Calculated properties

crystal, space group, case, method, result
Be2MnO3, Cc, -, r2SCAN+U, mass per unit volume 3.85 g cm⁻³; E_hull (compound itself excluded from the hull) 83 meV/atom
CsMn₂SnS₆, Cmcm, -, PBE, maximum atomic magnetic moment μ_max 2.52 μB; magnetic polarization J 0.21 T; energy of the lowest non-ferromagnetic order relative to the ferromagnetic state 0.0 meV per magnetic atom
MgB₂O₄, P2₁/c, -, r²SCAN, mass per unit volume 2.81 g cm⁻³; cohesive energy per atom 6.35 eV/atom
Pt₂SnSi, Pmmn, compare: mixture, LDA, DFT-LDA atomic volume 17.40 Å3/atom; E_f (LDA) -0.637 eV/atom
Zr6Co2Cu, I4/mcm, no spin, r²SCAN, B0 120 GPa
Sr₂BiTaO₆, R3, -, HSE06, atomic volume 15.2 Å3/atom
Mn₂RuPd, Fm3̄m, -, r²SCAN, atomic volume 14.2 Å3/atom
Hg₃Te₂I₂, R32, -, rev-vdW-DF2, formation energy -0.17 eV/atom
ThV₂F₈, P422, -, r2SCAN+U, formation energy -3.38 eV/atom
EuTaWO₆, P4mm, "U: 5, valence: 2", "r2SCAN+U, with Eu²⁺ and U = 5 eV", top of the occupied 4f states (r2SCAN+U) -1.1 eV; lowest empty 4f level in r2SCAN+U 9.6 eV
NaLiLu₂O₄, Pmma, compare: mixture, BEEF-vdW against the same mixture, BEEF-vdW decomposition energy ΔEd (compound minus competing-phase mixture) 26 meV/atom
Co₉H, P6₃mc, -, r²SCAN, magnetic moment per atom 1.57 μB per atom